Calculated properties

Calculations on trigonal KAgZrF$_6$ in #149 with GGA-PBEsol yield an a of 5.995 angstrom and a unit-cell edge length c of 5.380 angstrom.
With DFT-LDA, we obtain for tetragonal IrPdZnSn in #119 an average DOS within approximately ±0.2 eV of the Fermi level of 0.353 states/eV per atom and a mean Fermi velocity ⟨v$_F$⟩ of 6.983 10⁵ m/s.
Calculations on the (110) surface of TiV2Mo in Fm-3m (6.5 Å film) with HSEsol yield a calculated band gap of 0.0 eV.
With HISS, we obtain for an orthorhombic Sc$_6$Ru$_5$Co(001) slab in #71 (d$_{slab}$ = 20.0 Å) an electron work function of 4.1 eV.
With r2SCAN+D3(BJ), we obtain for a neutral hydrogen vacancy in rhombohedral YHBr$_2$ in #160 (28 atoms per supercell) a mean radial displacement of the defect's first coordination shell (positive outward) of 0.044 angstrom and a largest displacement magnitude among host-lattice atoms of 0.050 angstrom.
Calculations on a neutral chlorine antisite on the nitrogen site in tetragonal RbNiC$_2$N$_2$Cl in #139 (28 atoms per supercell) with r2SCAN+rVV10 yield a total spin moment m$_s$ of the cell of 4 μB and a largest atomic spin magnetic moment of 1.629 μB.
Calculations on the (010) surface of Nb5Te in Cmmm (20.6 Å film) with r²SCAN yield an average DOS within approximately ±0.2 eV of the Fermi level of 0.822 states/eV per atom.
Calculations on Y3Al4Ge2 in P31m with r2SCAN+SOC yield an average DOS within approximately ±0.4 eV of the Fermi level of 0.387 states/eV per atom.
Calculations on a neutral In-on-Bi antisite (site 2 of 2) in In12SnBi3 in P4/mmm (32-atom cell) with GGA-PBEsol (remark: doubtful) yield an average DOS within approximately ±0.4 eV of the Fermi level of 0.465 states/eV per atom.
With r2SCAN+D4, we obtain for an orthorhombic AuCu$_4$(010) slab in #71 (d$_{slab}$ = 7.1 Å) an electron work function of 4.5 eV.
With HSE, we obtain for a rhombohedral MgCd$_2$HgTe$_4$(11$\bar{2}$0) slab in #160 (d$_{slab}$ = 9.2 Å) a surface energy σ of 0.2 J/m^2.
Calculations on tantalum replacing vanadium in tetragonal Ti$_2$V$_2$GeSi in #99 (on 1 of 8 sublattice sites) with r²SCAN yield a unit-cell edge length c of 7.018 angstrom, a mean distance between the dopant and its 8 nearest neighbours of 2.602 angstrom and a volume change per atom of 1.704 %.
Calculations on triclinic ScHf$_5$N$_5$ in #2 with HSE12s yield an average DOS within approximately ±0.4 eV of the Fermi level of 0.268 states/eV per atom.
With r2SCAN+D3(BJ)-ATM, we obtain for orthorhombic LaYPt$_2$ in #38 an average DOS within approximately ±0.2 eV of the Fermi level of 0.646 states/eV per atom and a mean Fermi velocity ⟨v$_F$⟩ of 4.929 10⁵ m/s.
With DFT-LDA, we obtain for CaPdGa2Ge in I4mm an average DOS within approximately ±0.2 eV of the Fermi level of 0.318 states/eV per atom.
Calculations on a 2D sheet of monoclinic SnHfSe$_3$ in #11 (number of layers: 1) with HSE yield a calculated band gap of 0.6 eV.
With GGA-PBEsol, we obtain for monoclinic Cs$_2$CdAsH in #11 a Debye temperature Θ$_D$ from the average sound velocity of 132.4 K.
Calculations on an orthorhombic FeNi$_5$(010) slab in #65 (d$_{slab}$ = 10.4 Å) with DFT-LDA yield a total magnetic moment per atom of 1.0 μ_B/atom.
Calculations on the (001) surface of ZrMoGe in Pnma (16.6 Å film) with r²SCAN yield a calculated band gap of 0.0 eV.
With r2SCAN+D4, we obtain for Ba5Sr4Ca4 in P-1 an average DOS within approximately ±0.4 eV of the Fermi level of 1.343 states/eV per atom.
Calculations on Li2TeI6 in R-3 with MGGAC yield a hole effective mass m$_h$* harmonically averaged over directions of 1.634 m0.
Calculations on CuTa2O6 in P-1 with HSE yield a total magnetic moment per atom of 0.1 μ_B/atom.
With r2SCAN+D3(BJ), we obtain for O substituting for N (next to 2 In and 4 Sc) in YSc2In3N6 in Pmmm (1 in 12) a substitution energy of -2.4 eV.
With GAM, we obtain for a rhombohedral Rh$_3$Co$_4$(11$\bar{2}$0) slab in #166 (d$_{slab}$ = 3.9 Å) a total magnetic moment per atom of 1.6 μ_B/atom.
Calculations on a neutral Mo interstitial in CaMo6Te6 in P-6 (26-atom cell) with r²SCAN yield a total spin moment m$_s$ of the cell of 3.972 μB and a largest atomic spin magnetic moment of 3.537 μB.
Calculations on an orthorhombic lanthanum yttrium oxide(100) slab in #62 (d$_{slab}$ = 12.1 Å) with TASK yield an ionization potential of 5.1 eV.
Calculations on Sr2Ni2SbAsN in P1 with GGA-PBEsol yield an average DOS within approximately ±0.4 eV of the Fermi level of 0.585 states/eV per atom and an energy of mixing ΔE$_{mix}$ (reference states: Sr$_2$Ni$_2$As$_2$N and Sr$_2$Ni$_2$Sb$_2$N, both in space group C2/m) of 16.59 meV/atom.
With r²SCAN, we obtain for germanium replacing gallium (next to 1 As and 3 P) in orthorhombic InGa$_3$P$_3$As in #38 (on 1 of 12 sublattice sites) an a of 3.979 angstrom, a cell parameter along the b axis of 8.000 angstrom, a unit-cell edge length c of 11.26 angstrom, a mean distance between the dopant and its 4 nearest neighbours of 2.442 angstrom and a volume change per atom of 0.870 %.
With BEEF-vdW, we obtain for a tetragonal Mn$_2$Ga$_5$(100) slab in #127 (d$_{slab}$ = 8.7 Å) a total magnetic moment per atom of 0.7 μ_B/atom.
With HSE, we obtain for trigonal CsHgInCl$_6$ in #149 a calculated smallest valence-to-conduction band gap at the same k-point of 4.180 eV.
With LDA (VWN), we obtain for monoclinic Sc$_6$Ru$_5$Fe in #12 an average DOS within approximately ±0.4 eV of the Fermi level of 0.953 states/eV per atom, a spin polarization around the Fermi energy of -32.32 % and a largest atomic spin magnetic moment of 2.084 μB.
Calculations on a tetragonal CsLiMgS$_2$(100) slab in #119 (d$_{slab}$ = 4.2 Å) with GGA-PBEsol yield an electron affinity of 1.7 eV.